We ran r2SCAN+U+rVV10 on triclinic CrVF$_{7}$ in P$\bar{1}$, no. 2 and found that its theoretical band-gap energy is 1.58 eV. When SrLaYBiSe6 in P21/c is calculated with the learned potential PET-MAD, at its own relaxed structure and not DFT's, the volume V after geometry optimisation with a machine-learned force field is 27.80 Å^3/atom, the formation energy from a machine learning potential at its own optimized geometries is -1.731 eV per atom and the MLIP energy above competing phases (MLIP-relaxed structures) is 29 meV atom⁻¹.